Calculated properties

Calculations on a surface F atom (bonded to Hf, and to Al of the adsorbate; 0.4 Å below the adsorbate-free surface's top heavy atom) beside reacted AlHMe2 (split into CH3Al (on F) and CH4 (with no bond to the surface)) on monoclinic HfO2 (-111) surface after fluorination (18.3 × 10¹⁴ F atoms/cm²) (adsorption density 0.76 nm⁻²) with r2SCAN+rVV10 (remark: the surface is metastable, as it has a lower form; other products may be lower) yield a bonded F–Hf distance of 2.24 Å and a r(F_surf–Al_ads) of 1.73 Å.